With r²SCAN+rVV10, we obtain for antipolar orthorhombic (Pbca) ZrO2 (clamped to the polar phase's (011) plane at +2% biaxial strain, in its own lowest orientation) an effective coordination number of Zr of 6.8, a mean bond length of Zr of 2.166 Å, an effective coordination number of O of 3.4 and a mean bond length of O of 2.164 Å.
Calculations on Ga-substituted SrZrO3 perovskite (2 Ga replacing Zr, 1 O vacancy, 8-f.u. cell) (lowest-energy configuration found, zero stress, space group Amm2) with r²SCAN+rVV10 (remark: not checked against measurements) yield an effective coordination number of Zr of 6, a largest displacement of Zr from its ideal site of 0.03 Å, a mean bond length of Ga of 1.937 Å, a shortest bond of Ga of 1.864 Å, an effective coordination number of Ga of 4.9 and a largest displacement of Ga from its ideal site of 0.17 Å.